Calculated properties

Ca/Ge co-substituted wurtzite GaN with cation-site fractions of 12.5% Ca and 12.5% Ge, cell and ions relaxed to zero stress, one Ga₃₆Ca₆Ge₆N₄₈ SQS cell, single ferroelectric domain | r²SCAN+rVV10 | clamped-ion piezoelectric coefficient e33: -0.77 C/m2 | ionic contribution to the piezoelectric coefficient e33: 1.65 C/m2 | unrelaxed-ion elastic constant C33: 409 GPa
Hf₀.₇₅Zr₀.₂₅O₂:Ga (Pca2₁, 12.5% cation-site substitution, 3.12% of O sites vacant for charge balance), σ = 0, Hf₂₁Zr₇Ga₄O₆₂ SQS (one configuration), monodomain, direction 1 = longest axis, direction 3 = +P defined from the fluorite structure | r²SCAN+rVV10 | clamped-ion piezoelectric coefficient e33: 0.43 C/m2 | ionic contribution to the piezoelectric coefficient e33: -1.75 C/m2 | unrelaxed-ion elastic constant C33: 443 GPa
polar orthorhombic HfO₂ (Pca2₁) with N on 3.12% of anion sites, charge-compensated by vacancies on 1.56% of O sites, single-domain (001)-oriented film, 0% biaxial strain, Hf₃₂O₆₁N₂ supercell, axis 1 along the long axis, axis 3 along the polarization referenced to fluorite | r²SCAN+rVV10 | clamped-ion piezoelectric coefficient e33: 0.59 C/m2 | ionic contribution to the piezoelectric coefficient e33: -1.69 C/m2 | unrelaxed-ion elastic constant C33: 456 GPa